DFT results

SrBi4ZnO12 in P21/m | r²SCAN+rVV10 | E_form: -1.28 eV per atom
Fe3Co8Si5 in Pm-3m, hydrogen at an interstitial site | r²SCAN | total magnetic moment of the cell with one extra H atom relative to the pristine cell: -0.89 μB